Calculated properties

Ti2OSe2 [I4/mmm] by r2SCAN+rVV10 → atomic volume 19.2 Å^3/atom
PdV3Sb3 [P21/c, #14] by r2SCAN+rVV10 → atomic volume 19.1 Å^3/atom
Fe4LaSi2 [P42/mnm, #136] by r2SCAN → atomic volume 15.4 Å^3/atom
Tc2Cu2Sr2O7 [P1, #1] by r2SCAN+U → atomic volume 12.2 Å^3/atom
Fe2P3O10Cl [C2] by r2SCAN → atomic volume 15.5 Å^3/atom
Sr4CaSi2 [C2/c] by r2SCAN → atomic volume 36.3 Å^3/atom
CaNaSb [P-62m, #189] by r2SCAN → atomic volume 28.9 Å^3/atom
IrTiO4 [P2/c, #13] by r2SCAN → atomic volume 10.5 Å^3/atom
ZrMnGeN3 [P1, #1] by r2SCAN → atomic volume 12.0 Å^3/atom
RuScNi2Ba4O12 [R3m, #160] by r2SCAN+U → atomic volume 13.4 Å^3/atom
CuPd7Mn13 [Imm2, #44] by r2SCAN → atomic volume 14.6 Å^3/atom
Ga2LaP3 [Imm2, #44] by r2SCAN+rVV10 → atomic volume 22.5 Å^3/atom
Ir2O3 [P-1] by r2SCAN → atomic volume 11.0 Å^3/atom
Ag2InAlO4 [Pbcn] by r2SCAN → atomic volume 12.7 Å^3/atom
TiAlN [P63/mmc, #194] by r2SCAN → atomic volume 11.4 Å^3/atom
CuFe2O4 [Imma] by r2SCAN+U → atomic volume 10.6 Å^3/atom